Computed values

HSE06-D3(BJ)//r2SCAN+rVV10 with a ωB97M-V cluster correction gives the etch step (*Si)3Si• + CCl4(g) → (*Si)3SiCl + CCl3(g) (the dangling bond taking Cl from CCl4) on Si(111), with one F on each top Si atom (1.15 nm² cell) (remark: not checked against measurements) an adsorption energy before reaction (negative if bound) of -0.47 eV, a reaction energy (from the separated reactants to the separated products) of -1.30 eV, a reaction energy (from the separated reactants to the adsorbed products, before desorption) of -1.58 eV and a desorption energy of the gaseous product of 0.28 eV.
HSE06-D3(BJ)//r2SCAN+rVV10 with a ωB97M-V cluster correction gives the etch step (*O)2SiF2 + CF4(g) → (*O)SiF3 + *OCF3 (CF4 breaking the Si-O back bond) on α-quartz SiO2(0001) slab at a geminal hydroxyl coverage of 9.7 OH/nm² (cell area 1.44 nm²) (remark: not checked against measurements) an adsorption energy before reaction (negative if bound) of -0.13 eV and a reaction energy (from the separated reactants to the product) of 2.00 eV.
RPBE//r2SCAN+rVV10 predicts that the reaction H2O(g) → OH* + H* (dissociative adsorption) at the two atoms of one dimer (bare Ge and bare Ge) on otherwise H-covered Si(001)-2×1 (2.36 nm² cell) (remark: not checked against measurements) has an adsorption energy before reaction (negative if bound) of -0.23 eV and a reaction energy (from the separated reactants to the product) of -0.90 eV.